DFT (PBEsol) predicts that BiPb3 (Pm-3m) (mu star: 0.09) has a logarithmic average phonon frequency ω_log of 4.8 meV. DFT (PBEsol) predicts that fcc Pb (mu star: 0.09) has a logarithmic average phonon frequency ω_log of 5.5 meV.